DFT results

Compound; Symmetry; Functional; Remark; Result
Cs2GaCl5; #107; HLE16; doubtful; directionally averaged hole effective mass (harmonic mean) 4.779 mₑ
Sr2HfS4; #139; GGA-PBEsol; -; "directionally averaged hole effective mass (harmonic mean) 0.753 mₑ; Voigt–Reuss–Hill shear modulus 31.96 GPa; VRH-averaged elastic modulus E 82.56 GPa; elastic stiffness c11 141.0 GPa; elastic stiffness c12 23.08 GPa"
CaPbF6; #148; r²SCAN; doubtful; directionally averaged hole effective mass (harmonic mean) 8.607 mₑ
AuAlSe2; #84; r²SCAN; -; directionally averaged hole effective mass (harmonic mean) 0.717 mₑ
Sr2Ge4Te5S; #12; r2SCAN+rVV10; -; directionally averaged hole effective mass (harmonic mean) 0.147 mₑ
Na2TlNbO4; #121; GAM; -; "directionally averaged hole effective mass (harmonic mean) 3.263 mₑ; Voigt–Reuss–Hill shear modulus 11.74 GPa; VRH-averaged elastic modulus E 31.89 GPa; elastic stiffness c11 79.75 GPa; elastic stiffness c12 27.31 GPa"
CsSnP; #160; r²SCAN; -; directionally averaged hole effective mass (harmonic mean) 0.429 mₑ
MgCdZn2O4; #156; r2SCAN+D3(BJ); -; directionally averaged hole effective mass (harmonic mean) 0.756 mₑ
BaCaBiAsO6; #146; SOGGA11; -; directionally averaged hole effective mass (harmonic mean) 1.334 mₑ
CaLi2S2; P-3m1; r2SCAN+D3(BJ); -; directionally averaged hole effective mass (harmonic mean) 0.655 mₑ
TaPtTl; #216; r²SCAN; -; directionally averaged hole effective mass (harmonic mean) 0.544 mₑ
HfPtSi; #216; r²SCAN; -; "directionally averaged hole effective mass (harmonic mean) 0.401 mₑ; Voigt–Reuss–Hill shear modulus 74.55 GPa; VRH-averaged elastic modulus E 196.1 GPa; total energy with respect to the Pnma structure 40.65 meV atom⁻¹; ν_VRH 0.315"
MgPb2SnTe4; #10; r²SCAN; -; directionally averaged hole effective mass (harmonic mean) 0.066 mₑ
CsKNb2O6; R3m; r²SCAN; doubtful; directionally averaged hole effective mass (harmonic mean) 1.968 mₑ
Cd3Sc3As3Se2S; #8; r2SCAN+D3(BJ); doubtful; directionally averaged hole effective mass (harmonic mean) 1.729 mₑ
Ga2AlPSb2; #156; r²SCAN; -; directionally averaged hole effective mass (harmonic mean) 0.140 mₑ